First-principles data

KAg$_2$BiCl$_6$ (No. 148) / HSE06 / calculated band-gap energy 4.37 eV